Formula	System	Method	Remark	+1/0 trap level above the valence band edge of amorphous Si₃N₄ [eV]
near-interface V_O in a SiO₂/Si₃N₄ stack	at a depth of 4.1 Å in amorphous SiO₂ from interface 2, 2-fold coordinated by Si	HISS	one site in one model; a metastable level in HSE06; the same calculation in HSE06 missed its lab check	2.66